- reaction Ir(EtCp)(chd)* + O* → Ir(EtCp)* + cyclo[CH(O)CHCH2CH2CHCH]* on Ir(100), chd: 1,3-cyclohexadiene: harmonic transition-state theory on rev-vdW-DF2 (remark: this method missed its lab check on barriers; an adsorbed state has a lower form, perhaps behind a barrier; the path may rise further; only an estimate, as no saddle converged) log10 k_fwd (s⁻¹ per site, unit coverages) at 200 °C -2.7, log10 k_fwd (s⁻¹ per site, unit coverages) at 300 °C -0.1, log10 k_fwd (s⁻¹ per site, unit coverages) at 400 °C 1.7